Calculated properties

At the DFT-LDA level, O5 Re1 Sn1 [#38] (remark: doubtful) shows a cell volume per atom of 13.7 Å3/atom.